First-principles data

RuAl(110) with 4.0 F per nm² on its terrace, etch step *RuF3 + *F → RuF4(g) (the Ru is an adatom, and takes F from the terrace), 1.00 nm² cell by rev-vdW-DF2//r2SCAN+rVV10 (remark: not checked against measurements; a structure isn't fully relaxed; its electronic state is in doubt; r2SCAN+rVV10's magnetism here may be an artefact; the open-shell product is less sure) => desorption energy of the gas-phase product from its most stable adsorbed configuration found 5.57 eV
β-Si3N4(0001) with 6.0 NH2 and 6.0 NH per nm², etch step (*N)2(*NH)SiBr + H2O(g) → (*N)2(*NH)Si(OH) + HBr(g) (H2O replacing Br), 1.50 nm² cell by HSE06-D3(BJ)//r2SCAN+rVV10 with a ωB97M-V cluster correction (remark: not checked against measurements; a better way to the gas may need less) => desorption energy of the gas-phase product 0.42 eV